Calculated properties

1. CaLaCd₂ (space group Fm3̄m): WC heat of formation -0.38 eV/atom
2. SnGe₄C (space group P3m1): GGA-PBEsol heat of formation 0.53 eV/atom
3. ZrRhAs (space group F-43m): r²SCAN heat of formation -1.16 eV/atom
4. Sc2NiPd (space group P4/mmm): r²SCAN heat of formation -0.71 eV/atom